First-principles data

isolated slab with 6 metal-atom layers built from bulk non-polar Pbcn HfO2 in the (110) orientation, indices defined for lattice constants 4.9, 5.7, 5.2 Å, nothing adsorbed
functional: r2SCAN+rVV10
remark: not checked against measurements; the k-mesh can miss a band edge
electron affinity (from the bulk band edge, mean of both faces): 1.67 eV

substrate-free Hf0.5Zr0.5O2 film with a thickness of 8 cation layers, cut parallel to the (101) plane of the polar Pca21 crystal, c as the polar axis, Hf and Zr alternating plane by plane, 37 Å² slab cell with 2 × (F replacing O on its negative face plus F⁻ added on its positive face)
functional: one-shot HSE06 on r2SCAN+rVV10 orbitals and geometries
remark: not checked against measurements; it may have no barrier to the lower form; only metastable; the k-mesh can miss a band edge
electron affinity (from the bulk band edge, polarization's positive face): 1.17 eV
electron affinity (from the bulk band edge, polarization's negative face): 2.32 eV

slab model of the monoclinic ZrO2 (110) surface (P21/c, free-standing, 8 cation layers), each face losing 1 O per 39 Å² and gaining 2 Cl for every O lost
functional: r2SCAN+rVV10
remark: not checked against measurements; the k-mesh can miss a band edge
electron affinity (from the bulk band edge, mean of both faces): 4.65 eV